Compound  Space group  System  Method  Remark  Energy of substitution [eV]
BaCaZnSb2  Cmc21, no. 36  germanium atom occupying an antimony lattice site (GeSb) (8-fold site), 1 in 12  PBEsol+D3  doubtful: it includes the strain energy of another functional's geometry  1.03
Y4RhAl  F-43m, no. 216  silver atom occupying a rhodium lattice site (AgRh), 1 in 4  r2SCAN+SOC  -  1.69
BaSn2F5I  Pmma, no. 51  oxygen atom occupying a fluorine lattice site (OF) (site 3 of 3), 1 in 20  WC  doubtful: it includes the strain energy of another functional's geometry  3.34
Ta3Ni  Pm-3n, no. 223  iron atom occupying a nickel lattice site (FeNi), 1 in 8  optPBE-vdW  -  -0.07